Simulation summary

Si-site Sb at the coincidence heterointerface of NiSi2(111) (Si termination) with TaN(0001) (WC prototype, Ta termination) (1 solute per 0.88 nm², 7:12 surface unit cell match, twist angle 10.9°, TaN strain -1% and -1%) was studied in r²SCAN (remark: not checked against measurements; an idealized interface, with no sites tried inside the TaN; the host has moments that may be an artifact; the conductor would break within itself first), where its fracture-surface segregation energy of a substitutional solute relative to bulk NiSi2, solute on the NiSi2 side (negative if bound) equals -2.53 eV.